Computed values

DFT (PBEsol) run on grain-boundary diffusion of Ti along the Σ11 (332)[1-10] symmetric tilt boundary of fcc Al (remark: the same calculation in r2SCAN missed its lab check) finished: activation energy for migration of the Ti–vacancy pair on Al sites along [1-10] = 1.15 eV, activation energy for migration of the Ti–vacancy pair on Al sites along [11-3] = 1.69 eV, Ti interstitial(cy) migration barrier along [11-3] = 1.62 eV